Computed values

At the HSE06 on r2SCAN+rVV10 geometries level, a 6-layer WS₂ nanosheet in an AbA-BcB-CaC-AbA-BcB-CaC arrangement (sites lettered from the bottom, anions in capitals) (remark: not checked against measurements) shows a layer 5 character of the conduction-band minimum (bottom layer = 1) of 0.00 % and a layer 6 character of the conduction-band minimum (bottom layer = 1) of 0.00 %.